Ba2Au4Ga3Sn (space group C222), Ni substituting for Au (site 2 of 3), 1 in 12
functional: GGA-PBEsol
substitutional energy: 0.70 eV

Rb2MgCdF6 (space group Fm-3m), neutral Rb vacancy, 30-atom cell
functional: r²SCAN
cell spin magnetic moment: 1 Bohr magnetons
largest local magnetic moment (spin contribution): 0.077 Bohr magnetons